1. CoRuP (space group Pnma): DFT (PBEsol) calculated energy band gap 0.00 eV
2. CaSeO4 (space group Cmce): DFT (r2SCAN) magnetic moment 0.00 Bohr magnetons per atom
3. Sm5AgS8 (space group I-4): DFT (r2SCAN) volume per atom 21.8 Å^3/atom
4. Mg2ZnCl6 (space group Cm): DFT (r2SCAN) volume per atom 22.8 Å^3/atom
5. Th2Ir2In(201) (space group P4/mbm): RPBE (remark: on (201), nearest to Ir and Th) final-state energy EFS for CH4 dissociation (adjacent fragments, RPBE) 0.62 eV
6. LuPt (space group Pm-3m), (110) surface: r2SCAN+rVV10 workfunction 3.59 eV
7. AcSBr (space group R-3m): DFT (r2SCAN) volume per atom 32.3 Å^3/atom
8. ⅔ H + ⅓ Cl on the Si face of 3C-SiC(111) at −1% strain: LDA grafting energy E_graft -0.294 eV per site
9. AcPdP (space group I41md): DFT (r2SCAN) volume per atom 22.9 Å^3/atom
10. BaMgSbF (space group P4/nmm): r2SCAN+rVV10 magnetic moment 0.00 Bohr magnetons per atom
11. CaScRh2(110) (space group Fm-3m): DFT (r2SCAN) surface energy 1.28 J/m²
12. L21 Co2HfGa: DFT (r2SCAN) mass per unit volume 11.14 g cm⁻³, energy above the convex hull of competing phases -72 meV per atom, cohesive energy of the solid 5.12 eV per atom, DOS at EF 0.24 per eV per atom